CuAu-ordered Al₀.₅Ga₀.₅N (P-4m2, tetragonal); PBE0 (remark: doubtful: it includes the strain energy of another functional's geometry); excess enthalpy over a mechanical mixture of F-43m GaN and F-43m AlN: 0.717 meV per atom
NiCu₄ (I4/m, tetragonal), +1.2% equibiaxial strain in (001); HSE06; frequency of the lowest Γ-point optical mode (negative values denote imaginary frequencies): 151.0 cm⁻¹